HSE06 ΔSCF on r2SCAN+rVV10 geometries run on hydroxyl-terminated α-Al2O3(0001) at a bridging OH coverage of 15.3 nm⁻², Al atom (bonded to 3 Br, and to 3 O of the surface) of intact adsorbed AlBr3, areal coverage of 0.73 per square nanometer (remark: its lab check passed, but had no case like this; its calibration, in a metal, may not carry over) finished: Al 2p3/2 XPS peak position on a binding-energy scale zeroed at the adsorbate-free surface's vacuum level and calibrated with one measured line = 78.72 eV